Calculations on vacant O site near the boundary between non-crystalline HfO<sub>2</sub> and non-crystalline SiO<sub>2</sub> (a-HfO<sub>2</sub> side of interface 1, d = 2.0 Å) with HISS (remark: one site in one model; shallow levels aren't counted; the defect moves or rebonds away from this site; a lower structure may be missing) yield a stable defect charge at E<sub>F</sub> − E<sub>V</sub> = 0, with E<sub>V</sub> that of a-HfO<sub>2</sub> of 2 e and a thermodynamically stable charge state for E<sub>F</sub> at the a-HfO<sub>2</sub> CBM of -2 e.
Calculations on V_O–N complex near the a-HfO<sub>2</sub>/a-Al<sub>2</sub>O<sub>3</sub> interface (a-Al<sub>2</sub>O<sub>3</sub> side of interface 1, d = 0.1 Å) with HSE06 (remark: one site in one model; shallow levels aren't counted; the defect moves or rebonds away from this site; a nearby site is lower; a lower state of another sort isn't counted; includes a wider rearrangement of the stack; a more oxidized form may be more stable; its depth differs with its charge) yield a stable defect charge at E<sub>F</sub> − E<sub>V</sub> = 0, with E<sub>V</sub> that of a-HfO<sub>2</sub> of 5 e and a thermodynamically stable charge state for E<sub>F</sub> at the a-HfO<sub>2</sub> CBM of -1 e.